isolated HCl molecule on unsupported graphene with a V_6 pore (one hexagon removed) lined by 6 N atoms in place of C; transition-state theory on HSE06-D3(BJ) on r2SCAN+rVV10 geometries (remark: not checked against measurements; rough, by a factor of ten or more; no tunnelling); log10 of the rate of crossing the barrier through the sheet in s⁻¹ (per opening, from the gas at 1 bar, 25 °C): -7.2; log10 of the rate of crossing the barrier through the sheet in s⁻¹ (per opening, from the gas at 1 bar, 400 °C): -0.6